pristine rhodium (111) substrate, C atom (bonded to O and 2 C, and to Rh of the surface; C-O 1.36 Å, C-C 1.47 to 1.51 Å, C-surface Rh 2.16 Å) of intact adsorbed acetylacetone (enol), areal coverage of 1.01 per square nanometer by r2SCAN+rVV10 => vertical distance above the highest heavy atom of the adsorbate-free surface 2.1 Å
surface-hydroxylated m-HfO₂(1̄11) (2.3 OH_t and 2.3 OH_br per nm²), Cl atom (in Cl5Si2; bonded to Si; Cl-Si 2.04 Å; one of 2 alike) of reacted Si2Cl6 (split into Cl5Si2 (on Hf and O) and Cl (on Hf)), areal coverage of 0.76 per square nanometer by r2SCAN+rVV10 (remark: other products may be lower) => vertical distance above the highest heavy atom of the adsorbate-free surface 1.7 Å
pristine molybdenum (110) substrate, O atom (in C10H14CuO4; bonded to C, and to 2 Mo of the surface; O-C 1.32 Å, O-surface Mo 2.17 to 2.22 Å) of the adsorbed product of the step Cu(acac)2 → Cu(acac)* + acac*, areal coverage of 0.89 per square nanometer by r2SCAN+rVV10 (remark: the product may have lower forms) => vertical distance above the highest heavy atom of the adsorbate-free surface 1.8 Å
Ir(111) surface with a 1/4 ML (2×2) oxygen overlayer in fcc hollow sites, O atom (bonded to C; O-C 1.17 Å) of intact adsorbed CoCp(CO)2, areal coverage of 0.98 per square nanometer by r2SCAN+rVV10 (remark: partly dissociated, with a bond stretched by over 18%; at best metastable, as a reacted form is lower; a bond of the surface opens) => vertical distance above the highest heavy atom of the adsorbate-free surface 1.7 Å
Ru(0001), with a full layer of H in fcc hollows, N atom (bonded to 2 C and Hf; N-C 1.45 Å, N-Hf 2.05 Å; one of 2 alike) of intact adsorbed Hf(NMe2)4, coverage 0.99 per nm² by r2SCAN+rVV10 (remark: partly dissociated, with a bond stretched by over 18%; a bond of the surface opens) => vertical distance above the highest heavy atom of the adsorbate-free surface 4.0 Å
dried a-SiO₂ with strained, exposed Si atoms and 1.4 free OH groups per nm², N atom (in C9H24N3Zr; bonded to 2 C and Zr; N-C 1.45 to 1.47 Å, N-Zr 2.12 Å) of reacted Zr(NEtMe)4 (split into C9H24N3Zr (on O and Si) and C3H8N (on Si)), areal coverage of 0.69 per square nanometer by r2SCAN+rVV10 (remark: one small patch, and a learned potential made the glass; the surface is metastable, as it has a lower form; other products may be lower) => vertical distance above the highest heavy atom of the adsorbate-free surface 1.4 Å
bare monoclinic ZrO2(-111), N atom (in C6H18N3Zr; bonded to 2 C and Zr, and to Zr of the surface; N-C 1.46 to 1.47 Å, N-Zr 2.22 Å, N-surface Zr 2.37 Å) of reacted Zr(NMe2)4 (split into C6H18N3Zr (on O and Zr) and C2H6N (on Zr)), coverage 0.75 per nm² by r2SCAN+rVV10 (remark: other products may be lower) => vertical distance above the highest heavy atom of the adsorbate-free surface 1.3 Å
bare RuAl (110) substrate, Cl atom (bonded to W, and to Ru of the surface; Cl-W 2.42 Å, Cl-surface Ru 2.44 Å) of intact adsorbed WOCl4, areal coverage of 1.00 per square nanometer by r2SCAN+rVV10 (remark: at best metastable, as a reacted form is lower) => vertical distance above the highest heavy atom of the adsorbate-free surface 2.6 Å
amorphous Al2O3 with 7.2 OH per nm², O atom (bonded to C and Hf, and to Al of the surface; O-C 1.42 Å, O-Hf 2.23 Å, O-surface Al 1.78 Å) of intact adsorbed Hf(OMe)4, coverage 0.90 per nm² by r2SCAN+rVV10 (remark: one small patch, and a learned potential made the glass; the surface is metastable, as it has a lower form; partly dissociated, with a bond stretched by over 18%; a bond of the surface opens) => vertical distance above the highest heavy atom of the adsorbate-free surface -0.3 Å
bare CoSi2(111), ending in a Si-Co-Si trilayer, Ti atom (in Cl3Ti; bonded to 3 Cl, and to 4 Si and 3 Co of the surface) of reacted TiCl4 (split into Cl3Ti (on Co and Si) and Cl (on Co and Si)), coverage 0.91 per nm² by r2SCAN+rVV10 (remark: other products may be lower) => vertical distance above the highest heavy atom of the adsorbate-free surface 1.3 Å
bare NiAl (110) substrate, N atom (bonded to 2 C and Sn, and to Al of the surface; N-C 1.47 Å, N-Sn 2.24 Å, N-surface Al 2.08 Å) of intact adsorbed Sn(NMe2)4, areal coverage of 1.08 per square nanometer by r2SCAN+rVV10 (remark: partly dissociated, with a bond stretched by over 18%) => vertical distance above the highest heavy atom of the adsorbate-free surface 2.3 Å